Simulation summary

According to r²SCAN+rVV10, the band of the torsion of OH bonded to Si (mixed with the torsion of NH2 bonded to N; 3 modes per cell) at the reacting site after the step O-MoCl4* + N2H4 → O-MoCl3(NHNH2)* + HCl (earlier: MoCl5 binds at O-H and loses Cl as HCl) on (101) surface of α-cristobalite SiO2 with 4.9 Q³ silanols/nm² (cell area 1.6 nm²) (remark: such values missed their lab check in r2SCAN+rVV10; the product may have lower forms; less sure, as it couples to atoms that were held) has an intensity-weighted average harmonic wavenumber of 543 cm⁻¹ and a harmonic band position after H → D exchange of 404 cm⁻¹.
At the rev-vdW-DF2 level, the band of the bend of GeH bonded to three Si (2 modes per cell) at the reacting site before the step Cl* + H* → HCl(g) (at two neighbouring top atoms (Ge-Cl and Ge-H)) on otherwise H-passivated (111) surface of Si (cell area 1.2 nm²) shows an intensity-weighted average harmonic wavenumber of 549 cm⁻¹.
At the RPBE at r²SCAN's lattice level, interstitial O next to interstitial O in HfO2 in Pca21 (charge +2, at a 3-fold site of O, C1 symmetry, local vibrational mode: the 2nd highest of 3, mainly a stretch of O-O) (remark: its lab check passed, but had no case like this) shows a harmonic vibrational wavenumber of 862 cm⁻¹.
At the DFT-PBEsol level, the band of the antisymmetric N-H stretch of weakly hydrogen-bonded NH2 bonded to Si (one mode per cell) at the reacting site after the step N-H* + Hf(NMe2)4 → N-Hf(NMe2)3* + HNMe2 on amorphous Si3N4 surface terminated with 4.3 NH2 and 4.3 NH groups per nm² (cell area 1.2 nm²) (remark: such values missed their lab check in r2SCAN+rVV10; one small patch, and a learned potential made the glass; the product may have lower forms) shows an ω_harm of 3451 cm⁻¹.
At the DFT (r2SCAN) level, the H_i defect in zircon-type ZrSiO4 (charge +1, C1 symmetry, local vibrational mode: the 3rd highest of 4, a bend or wag of H across its bond to O, in a phonon gap) (remark: its lab check passed, but had no case like this) shows a harmonic vibrational wavenumber of 813 cm⁻¹ and a harmonic vibrational frequency with ¹⁸O substituted for ¹⁶O at an O site 1.00 Å from the defect H atom of 809 cm⁻¹.
At the DFT-PBEsol level, the band of the antisymmetric deformation of CH3 bonded to In (2 modes per cell) at the reacting site after the step InMe3 → InMe2* + Me* on pristine Mo(110) slab (cell area 1.1 nm²) (remark: such values missed their lab check in r2SCAN+rVV10; the product may have lower forms) shows an intensity-weighted average harmonic wavenumber of 1375 cm⁻¹.
At the rev-vdW-DF2 level, the band of the bend of CH bonded to two C and Ru (mixed with the C-C stretch of CH bonded to two C and Ru; the 4th highest in wavenumber of 7 such; 6 modes per cell) at the reacting site after the step RuCp2 → Ru(C5H5)* + C5H5* on pristine Ru(0001) slab (cell area 1.0 nm²) (remark: such values missed their lab check in r2SCAN+rVV10; the product may have lower forms) shows an intensity-weighted average harmonic wavenumber of 1025 cm⁻¹.
According to HSE06 at r²SCAN's lattice, a nearest-neighbor Si_Ga–V_Ga pair in GaN (gallium nitride) (charge -1, C1 symmetry, local vibrational mode: the highest of 6 found about its light atoms, mainly a stretch of N-Si) (remark: the defect has a further local mode, which wasn't calculated) has a harmonic vibrational wavenumber of 939 cm⁻¹.
At the r²SCAN+rVV10 level, the band of the Hf-Cl stretch of Cl bonded to Hf (2 modes per cell) at the reacting site after the step HfCl4 → HfCl3* + Cl* on pristine Ir(111) slab (cell area 1.0 nm²) (remark: such values missed their lab check in r2SCAN+rVV10; the product may have lower forms) shows an intensity-weighted average harmonic wavenumber of 363 cm⁻¹.
At the r²SCAN+rVV10 level, the band of the O-H stretch of hydrogen-bonded OH bonded to Ga and In (the lower in wavenumber of 2 such; one mode per cell) at the reacting site after the step O-H* + O-WF5* → (O)2WF4* + HF (earlier: WF6 binds at O-H and loses F as HF) on amorphous InGaZnO4 with 6.9 OH per nm² (1.2 nm² cell) (remark: such values missed their lab check in r2SCAN+rVV10; one small patch, and a learned potential made the glass; the product may have lower forms) shows an ω_harm of 3180 cm⁻¹ and a harmonic band position after H → D exchange of 2323 cm⁻¹.
According to PBEsol at r²SCAN's lattice, a nearest-neighbor Si_Zr–O_i pair in monoclinic zirconia (charge +1, at a 3-fold site of O, C1 symmetry, local vibrational mode: the only one, mainly a stretch of O-O) (remark: its lab check passed, but had no case like this) has a harmonic vibrational wavenumber of 1040 cm⁻¹.
At the DFT (r2SCAN) level, a nearest-neighbor C_O–Cu_i pair in sapphire (alumina) (charge 0, C1 symmetry, local vibrational mode: the highest of 2) (remark: its lab check passed, but had no case like this) shows a harmonic vibrational wavenumber of 967 cm⁻¹ and a harmonic frequency with ¹³C substituted for ¹²C at the defect C atom of 938 cm⁻¹.
According to rev-vdW-DF2, the band of the symmetric B-H stretch of BH2 bonded to two Si (one mode per cell) at the reacting site after the step B2H6(g) → BH3* + BH3(g) (at the two atoms of one dimer (bare Si and bare Si)) on otherwise H-covered Si0.25Ge0.75(001)-2×1 (2.5 nm² cell) (remark: the product may have lower forms) has an ω_harm of 2453 cm⁻¹.
According to r²SCAN+rVV10, the band of the rock of CH3 bonded to N (the 2nd highest in wavenumber of 3 such; one mode per cell) at the reacting site after the step SiMe3(NMe2) → SiMe3* + NMe2* on pristine Cu(111) slab (cell area 0.9 nm²) (remark: such values missed their lab check in r2SCAN+rVV10; the product may have lower forms) has an ω_harm of 1126 cm⁻¹ and a harmonic band position after H → D exchange of 910 cm⁻¹.
According to DFT (r2SCAN), a nearest-neighbor Al_Y–Si_Y pair in cubic yttrium oxide in Ia-3 (charge +1, C1 symmetry, local vibrational mode: the 5th highest of 5, mostly of atoms other than the defect's Si and Al) (remark: its lab check passed, but had no case like this; may lie within the host's longitudinal optical band) has a harmonic vibrational wavenumber of 648 cm⁻¹.
At the RPBE at r²SCAN's lattice level, a nearest-neighbor P_Si–Y_Hf pair in hafnon (hafnium silicate) (charge 0, C2v symmetry, local vibrational mode: the only one) (remark: its lab check passed, but had no case like this; may lie within the host's longitudinal optical band) shows a harmonic vibrational wavenumber of 1126 cm⁻¹.